Computed values

| Compound | Space group | Case | Theory | Remark | Result |
|---|---|---|---|---|---|
| Ni₃PdN | Cm, No. 8 | V_N× defect (4-fold site), 30-atom simulation cell | PBEsol | doubtful: the average over energy may be far from the value at the Fermi level itself, and can even change the other way | density of electronic states g(E) within roughly 0.4 eV on either side of the Fermi level 1.315 states/eV per atom |
| Ir2Co3 | I4/mmm | Pd substituting for Ir, 1 in 10 | r2SCAN | - | density of electronic states g(E) within roughly 0.4 eV on either side of the Fermi level 1.083 states/eV per atom; spin polarisation near the Fermi level -40.46 %; net magnetic moment of the simulation cell (spin only) 32.17 μ_B; maximum local spin moment 2.074 μ_B |
| TiNbWN3 | P3m1 | neutral Nb-on-W antisite, 24-atom cell, from the pure elements | BEEF-vdW | - | formation enthalpy -1.8 eV |
| AlCr | Fd-3m, No. 227 | Cr_Al× defect, 32-atom cell, Cr-rich growth conditions | HSE06 | doubtful: it includes the strain energy of another functional's geometry | formation enthalpy 0.1 eV |
| Ba₂GeO₂S₂(010) surface | P2₁/m, No. 11 | 9.2 Å thin film | HSE06 | - | mean NN distance 2.123 Å; vertical distance between the film's topmost and bottommost nuclei 8.223 Å; minimum interatomic distance 1.754 Å |
| MnIn₄CuSe₈ | R3m, No. 160 | V_In× defect (4-fold site), 28-atom simulation cell | PBEsol+DMFT | - | max. long-lived d moment (PM state) 3.536 μ_B; maximum instantaneous local moment of a d shell 3.719 μ_B |
| ZrHf3TaCo | Imm2 | - | r2SCAN | doubtful | formation energy referenced to the P4/mmm phases of ZrHf₄Co and ZrTa₄Co -40.70 meV/atom |
| TaTiSb(100) surface | I4/mmm, No. 139 | 8.0 Å thin film | PBEsol | - | work function φ 4.4 eV |
| Cd₃AsCl₂Br | Pm, No. 6 | - | HSE06 | - | computed largest eigenvalue gap in the neighborhood of the Fermi level 1.657 eV; computed energy of the lowest unoccupied state relative to the highest occupied state 1.657 eV |
| Sn₂Ag₃Au₄ | C2/m, No. 12 | - | PBEsol | - | lowest zone-center optical phonon frequency (negative if imaginary) 40.19 1/cm |
| Ta6Zn7 | R-3m | Al substituting for Zn (6-fold site), 14.3% Al | r2SCAN | - | density of electronic states g(E) within roughly 0.4 eV on either side of the Fermi level 0.422 states/eV per atom |
| InZr₂(001) surface | C2/m, No. 12 | 20.7 Å thin film | HSE06 | doubtful: it includes the strain energy of another functional's geometry | surface energy per unit area 1.6 J m-2 |
| enargite (Cu₃AsS₄) | - | Ni_Cu defect (site 1 of 2), 1 out of 12 | PBEsol | - | density of electronic states g(E) within roughly 0.4 eV on either side of the Fermi level 0.315 states/eV per atom |
| CrV₁₁(010) surface | Cmmm, No. 65 | 6.3 Å thin film | LDA | - | work function φ 5.2 eV |
| rhombohedral lanthanum gallate | - | Ta_La defect, 1 out of 8 | r2SCAN | - | unit cell dimension a 5.512 Å; c-axis length 13.41 Å; ⟨dNN⟩ (dopant site, 3-fold coordination) 2.164 Å; per-atom volume change ΔV/V0 -0.280 % |
| Sc₃LuC₂F₄ | Cm, No. 8 | - | RS-DDH | - | computed bandgap energy 2.1 eV |